Computed values

[GGA-PBEsol] Mg-Si co-doped wurtzite GaN with 16.7% Mg and 16.7% Si on the cation sites, stress-free, one quasi-random Ga32Mg8Si8N48 cell, lowest unconstrained path found for polarization reversal in 48 formula units (remark: not checked against measurements): ferroelectric switching barrier = 98.1 meV per formula unit
[ωB97M-V/C-PCM//B3LYP-D4] Ti-O bond breaking by acid hydrolysis (H3O⁺, aqueous) in the Ti(OH)2F-OTi(OH)3 cluster model of TiO2, 3 further explicit waters, etchant at 1 mol/L, hydrolysis (remark: this method missed its lab check; the metal has fewer neighbors than in many solids, so may react far more easily than its film; the metal may hold too few waters; ωB97M-V's barriers on metals are below measured ones; forms with a further bridge, which can be much lower, were left out): maximum Gibbs energy rise from the reactants or any minimum to a later transition state at 25 °C = 31.6 kJ/mol, log10(k_Eyring/s⁻¹) per bond at 25 °C with 1 mol/L etchant = 7.3
[harmonic transition-state theory on RPBE//rev-vdW-DF2] the reaction SiH3N(C(CH3)(NCH3))(CH3)* → Me-amd* + SiH3* on Ni-terminated δ-Ni2Si(100) (axes b < a < c), Me-amd: N,N'-dimethylacetamidinate (remark: it probably has a faster way to split; only an estimate, as no saddle converged): log10 k_fwd (s⁻¹) at 200 °C = 3.7, log10 k_fwd (s⁻¹) at 300 °C = 5.3, log10 k_fwd (s⁻¹) at 400 °C = 6.4, lg(k_rev/s⁻¹) at 300 °C, site-normalised, unit coverages = 3.2, log10 of the fraction of gas-phase collisions with the surface that lead to reaction at 300 °C = -1.9
[RPBE//r2SCAN+rVV10] bare Si(100), with buckled dimers (p(2×2)), reaction Hf(NEtMe)4 → Hf(NEtMe)3* + NEtMe* (dissociative adsorption), 1.18 nm² cell (remark: not checked against measurements): E_ads before reaction (negative = bound) = -1.06 eV, ΔE_rxn from the separated reactants to the product, at the most favourable site found = -1.25 eV
[r2SCAN on HSE06 geometries] monoclinic ZrO2 (P21/c), Sn on Zr's site, charge +1, spin 1/2, about C1 symmetry, nucleus: Zr with 7 O at 2.04 to 2.25 Å, 2.22 Å from the atom with the most spin: ⁹¹Zr quadrupole coupling constant CQ = -14.4 MHz, site spin magnetisation (Voronoi-cell integration) = -0.013 electrons
[r2SCAN molecular dynamics] AlN (P63mc), recoiling N atom, wurtzite structure, bonded to 4 Al, 192-atom cell at 0 K, kicked along [0.45 -1 0.55 0.56], 32° from pointing at a bonded neighbour, on a line that passes 1.0 Å from the Al atom 1.6 Å ahead, one trajectory after a recoil of 22.6 eV: potential energy increase ΔU with respect to the ideal lattice after 293.5 fs = 13.40 eV
[HSE] CdMg (No. 51), r2SCAN structure, axes b < a < c: Sharvin conductance per unit area through the (001) plane = 0.516 ×10¹⁵ S/m², Sharvin conductance per unit area through the (100) plane = 0.554 ×10¹⁵ S/m², Sharvin conductance per unit area through the (010) plane = 0.621 ×10¹⁵ S/m², Sharvin conductance per unit area through the (110) plane = 0.618 ×10¹⁵ S/m², Sharvin conductance per unit area through the (101) plane = 0.541 ×10¹⁵ S/m², Sharvin conductance per unit area through the (011) plane = 0.585 ×10¹⁵ S/m²
[transition-state theory on r2SCAN+rVV10] otherwise H-saturated Si(001)(2×1), reaction Si2H6(g) → SiH3* + SiH3* (dissociative adsorption) at the two atoms of one dimer (bare Ge and bare Ge), 2.36 nm² cell (remark: this method missed its lab check on barriers): base-10 logarithm of the rate constant (s⁻¹) at 800 °C, with the adsorbed state as the initial state = 8.5, base-10 logarithm of the rate constant (s⁻¹) at 1000 °C, with the adsorbed state as the initial state = 9.1